First-principles data

interstitial C near the interface of nitrided SiO2 on the polar faces of 4H-SiC, 0.6 Å into the amorphous SiO2 from interface 2, the C face, (000-1), of 4H-SiC against nitrided SiO2, bonded to 1 C + 3 Si at charge +2, bonded to 1 C + 2 Si at charge -4
functional: TASK
remark: one site in one model; shallow levels aren't counted; includes a wider rearrangement of the stack; its depth differs with its charge
stable charge state at the VBM of 4H-SiC: 2 e
equilibrium defect charge with E_F aligned to the bottom of the conduction band of 4H-SiC: 0.00 e